First-principles data

## InGaZnO4 (amorphous), In atom (bonded to 5 O; to 6 O without the defect; 2.66 Å from the defect) at an O vacancy holding one H (charge -1; as H on metal; the missing O was bonded to 3 In and 1 Ga; nearest metals Ga at 2.0 Å, Ga at 2.2 Å, In at 2.3 Å, In at 2.3 Å and In at 2.9 Å)
r2SCAN meta-GGA results
remark: such values missed their lab check, which had only other elements; a learned potential made the glass; metals trap two of the electrons, and in HSE06 such forms are almost never as stable as charge +1; includes a lasting rearrangement of the glass
C_Q (e²qQ/h) of ¹¹⁵In: 247 MHz
EFG asymmetry parameter η: 0.12